DFT results

rhombohedral Zn5Cd2S7 (R3m)
functional: PBEsol
ΔHf: -0.73 eV atom⁻¹